DFT results

We ran r²SCAN on NaTl2YF6 (Fm-3m) and found that its magnetization M is 0.00 μB per atom. We ran r²SCAN on a (01-18)-oriented surface of Li-Ac-Rh compound Li2Ac3Rh7 (R-3m) and found that its workfunction is 3.04 eV.